## Ge(111):H (1 H per top Ge), etch step (*Ge)Ge(OH)3 + HF(g) → *GeH + GeF(OH)3(g) (HF breaking the last Ge-Ge back bond), in-plane cell area of 1.25 nm²
r²SCAN+rVV10 results
vibrational zero-point correction to ΔE‡ with respect to the pre-reaction adsorption complex: -0.14 eV
zero-point vibrational energy (ZPVE) contribution to the transition state energy relative to isolated reactants: -0.03 eV
zero-point contribution to the adsorption energy of the reactant: 0.11 eV
zero-point correction ΔE_ZPE to the energy of reaction from isolated reactants to isolated products: -0.02 eV

## amorphous SiO2 with 4.1 × 10¹⁴ OH groups/cm², reaction O-H* + SiMe4 → O-SiMe3* + CH4 (first ligand exchange), simulation cell of area 1.45 nm²
r²SCAN+rVV10 results
remark: one patch of a glass that a learned potential made; the reference surface relaxed to a lower form
ΔZPE‡ relative to the adsorbed pre-reaction complex: -0.05 eV
ZPE contribution to the barrier height measured from the separated reactants: 0.01 eV
zero-point vibrational energy (ZPVE) correction to the adsorption energy prior to reaction: 0.05 eV
ΔZPVE from isolated reactants to isolated products: 0.00 eV

## Si(100)-2×1 with both atoms of every dimer capped by a single H, reaction Si-H* + CoCp(CO)2 → Si-Co(CO)2* + CpH (ligand exchange on a hydrogen-ended surface), surface supercell of 1.18 nm²
r²SCAN+rVV10 results
remark: the saddle covers only part of the step
ΔE_ZPE of the intrinsic activation barrier (adsorbed state → TS): -0.06 eV
zero-point vibrational energy (ZPVE) correction to the TS energy, relative to the separated reactants: -0.05 eV

## AlN(10-10) slab, otherwise clean, reaction Zn(C2H5)2(g) + NH2* → NH(ZnC2H5)* + C2H6(g) (exchange with a surface group; the two bonds swap partners) at a surface Al atom, H on an adjacent N atom, 1.23 nm² surface cell
r²SCAN+rVV10 results
remark: the saddle covers only a later part of the step
zero-point correction to the activation barrier (from the start of the path): -0.12 eV
ZPE contribution to the barrier height measured from the separated reactants: -0.06 eV